Simulation summary

Calculations on WMoSTe3 [Pmc21] (+3% biaxial strain in the (001) plane, other dimensions held) with rev-vdW-DF2 yield a mean distance to the nearest neighbour of 2.596 Å, a shortest distance from Te to its first shell of neighbours of 2.733 Å and a longest distance from Te to its first shell of neighbours of 2.769 Å.

Calculations on orthorhombic lanthanum silicide (LaSi) [Cmcm] (cell parameters taken from YbSi) with DFT (r2SCAN) yield a mean distance to the nearest neighbour of 2.693 Å and a mean distance from the La site to its 7 nearest neighbours of 3.038 Å.